Computed values

DFT (r2SCAN) run on TlOs2Hf3 (space group P4/mmm) finished: density ρ = 16.22 g/cm^3, atomisation energy per atom = 6.70 eV per atom, N(EF) = 0.45 per eV per atom
DFT (r2SCAN) run on AlLiC (space group P42/mmc), spin-restricted finished: density ρ = 2.61 g/cm^3, atomisation energy per atom = 4.28 eV per atom
r²SCAN+rVV10 run on weberite-type NbGd3O7 (space group Cmcm) finished: density ρ = 7.55 g/cm^3, formation energy with respect to competing phases = -10 meV per atom, atomisation energy per atom = 7.21 eV per atom
r²SCAN+U run on Cu31YCa15SrO64 (space group P1) finished: density ρ = 5.04 g/cm^3
DFT (r2SCAN) run on Ruddlesden-Popper distrontium titanate finished: density ρ = 5.01 g/cm^3, formation energy with respect to competing phases = -11 meV per atom, atomisation energy per atom = 6.14 eV per atom [observed: density = 4.7 g/cm³]
r²SCAN+rVV10 run on NaCr4Ru(CO)20(C2HNF2)3(CN)F2 (space group P1) finished: density ρ = 2.10 g/cm^3, atomisation energy per atom = 5.45 eV per atom
r²SCAN+rVV10 run on TiCuCsSeS2 (space group Pnma) finished: density ρ = 4.57 g/cm^3, formation energy with respect to competing phases = 8 meV per atom, atomisation energy per atom = 4.39 eV per atom
DFT (r2SCAN) run on Pt3Ru2V4 (space group I4/mmm) finished: density ρ = 12.97 g/cm^3, formation energy with respect to competing phases = 130 meV per atom, atomisation energy per atom = 5.78 eV per atom, N(EF) = 0.68 per eV per atom
DFT (r2SCAN) run on NaCu5S3 (space group P6322) finished: density ρ = 5.02 g/cm^3, formation energy with respect to competing phases = -16 meV per atom, atomisation energy per atom = 3.71 eV per atom, N(EF) = 0.06 per eV per atom
r²SCANh run on Mg15GaSi15BAs32 (space group P1) finished: density ρ = 3.69 g/cm^3, formation energy with respect to competing phases = 37 meV per atom
r²SCAN+rVV10 run on alpha-strontium monoaluminate finished: density ρ = 3.60 g/cm^3, formation energy with respect to competing phases = -1 meV per atom, atomisation energy per atom = 6.33 eV per atom
DFT (r2SCAN) run on cubic perovskite PaRbO3 finished: density ρ = 7.19 g/cm^3, atomisation energy per atom = 6.49 eV per atom
LAK run on Al2Be11Si11P24 (space group C2) finished: density ρ = 2.42 g/cm^3, formation energy with respect to competing phases = 34 meV per atom
r²SCAN+U run on TcCu16Y7O32 (space group C2) finished: density ρ = 6.24 g/cm^3, formation energy with respect to competing phases = 36 meV per atom
DFT (r2SCAN) run on SrHfN2 (space group P4/nmm) finished: density ρ = 7.32 g/cm^3, formation energy with respect to competing phases = -92 meV per atom, atomisation energy per atom = 6.07 eV per atom
DFT (r2SCAN) run on ZnBa3O4 (space group Cmm2) finished: density ρ = 6.02 g/cm^3, atomisation energy per atom = 4.80 eV per atom
DFT (r2SCAN) run on Bi2CaO4 (space group P42/mbc) finished: density ρ = 6.36 g/cm^3, formation energy with respect to competing phases = 42 meV per atom, atomisation energy per atom = 4.41 eV per atom
DFT (r2SCAN) run on Nb6Ba7O21 (space group R-3m) finished: density ρ = 6.37 g/cm^3, formation energy with respect to competing phases = -2 meV per atom, atomisation energy per atom = 6.49 eV per atom, N(EF) = 0.12 per eV per atom
r²SCAN+D4 run on MoBi6O9Cl6 (space group P21/m) finished: density ρ = 7.26 g/cm^3, formation energy with respect to competing phases = 10 meV per atom
DFT (r2SCAN) run on TaTi3N4 (space group R-3m) finished: density ρ = 8.08 g/cm^3, formation energy with respect to competing phases = 81 meV per atom, atomisation energy per atom = 6.86 eV per atom, N(EF) = 0.42 per eV per atom
r²SCAN+U run on Ca27Mn4SnO32 (space group Cmmm) finished: density ρ = 3.71 g/cm^3, formation energy with respect to competing phases = 44 meV per atom
DFT (r2SCAN) run on BiAuOs2Hf3 (space group I4/mmm) finished: density ρ = 15.58 g/cm^3, atomisation energy per atom = 6.41 eV per atom, N(EF) = 0.47 per eV per atom
HSEsol run on In8Ag8SbTe7S7I (space group P1) finished: density ρ = 5.68 g/cm^3, formation energy with respect to competing phases = 52 meV per atom
vdW-DF-cx run on lead monoselenide (PbSe) (space group Cmcm) finished: density ρ = 8.53 g/cm^3, formation energy with respect to competing phases = 39 meV per atom [observed: PbSe (Fm-3m): density = 8.1 g/cm³ (300 K)]
DFT (r2SCAN) run on Heusler InAu2Y finished: density ρ = 11.82 g/cm^3, formation energy with respect to competing phases = -10 meV per atom, atomisation energy per atom = 4.12 eV per atom, N(EF) = 0.39 per eV per atom
DFT (r2SCAN) run on ordered Mg0.5Cd0.5S (space group I-42d) finished: density ρ = 3.48 g/cm^3, formation energy with respect to competing phases = 16 meV per atom, atomisation energy per atom = 3.40 eV per atom
r²SCAN+rVV10 run on Sn2ZnCdAs4 (space group I-4) finished: density ρ = 5.61 g/cm^3, formation energy with respect to competing phases = 6 meV per atom, atomisation energy per atom = 2.98 eV per atom
DFT (r2SCAN) run on thortveitite-type Mg2As2O7 (space group C2/m) finished: density ρ = 3.97 g/cm^3, formation energy with respect to competing phases = -3 meV per atom, atomisation energy per atom = 4.69 eV per atom [observed: density = 3.982 g/cm³ (thortveitite type, directly measured density)]
r²SCAN+rVV10 run on ordered InSb0.5As0.5 (space group P212121) finished: density ρ = 5.37 g/cm^3, formation energy with respect to competing phases = 91 meV per atom, atomisation energy per atom = 2.98 eV per atom
r²SCAN+U+rVV10 run on CoMg3O4 (space group Pm-3m) finished: density ρ = 4.36 g/cm^3, formation energy with respect to competing phases = -2 meV per atom
DFT (r2SCAN) run on Tb2BaO4 (space group C2/m), spin-restricted finished: density ρ = 7.70 g/cm^3
HSE06+D3 run on dineodymium triselenide (Nd2Se3) (space group Pnma) finished: density ρ = 6.86 g/cm^3, formation energy with respect to competing phases = -96 meV per atom [observed: Nd2Se3 (I-43d): density = 6.67 g/cm³]